DFT results

AuAg₂Mg (space group I4̄m2) | r2SCAN meta-GGA | avg. Im ε_inter for λ from 800 to 2500 nm 20
FeNi2ZnN (space group P4/mmm) | r2SCAN meta-GGA | avg. Im ε_inter for λ from 800 to 2500 nm 23
Zr4In2CN (space group P-3m1) | r2SCAN meta-GGA | avg. Im ε_inter for λ from 800 to 2500 nm 28
Sn₃Pd₂NiSc₃ (space group P6̄2m) | r2SCAN meta-GGA | avg. Im ε_inter for λ from 800 to 2500 nm 24